Simulation summary

rhombohedral V2PdC (space group R3m) by MS2 => mean density of states in a window of roughly ±0.2 eV centred on E_F 0.789 states/eV per atom, average Fermi velocity 2.513 10⁵ m/s